| crystal | symmetry | theory | overall proportion of CBM spin polarization along one axis from HSE06 [%] | Eg^dir − Eg (HSE06+SOC) [eV] | ΔE_valley (VBM, HSE06) [meV] |
|---|---|---|---|---|---|
| BiSbF6 | Pmn2_1, orthorhombic | HSE06 with spin-orbit coupling | 100 | 0.23 | 0.000 |